Simulation summary

wurtzite AlN (11-20) slab model (space group P63mc, 10 cation layers, no substrate), H2O coverage of 4 per 27 Å² on each side by PBEsol on r2SCAN+rVV10 geometries (remark: not checked against measurements; some molecules are loosely bound and turn easily; sensitive to the arrangement of H) -> absolute electrostatic potential energy difference between the vacuum regions on either side of the slab 0.00 eV
clean Ru(0001), reaction Ru(tmm)(CO)3 → C7H5O3Ru* + H* (by C-H scission; Ru(tmm)(CO)3 = tricarbonyl(trimethylenemethane)ruthenium) at a full inhibitor layer of 3-hexyne (bound by hexyne → C6H9* + ½ H2; 3.2 per nm²), cell footprint 1.57 nm² by r2SCAN+rVV10 (remark: the inhibitors move aside, over an unknown barrier) -> reacting C–H bond distance at the saddle point 1.68 Å, reacting H–Ru bond distance at the saddle point 3.60 Å, reacting C–Ru bond distance at the saddle point 3.41 Å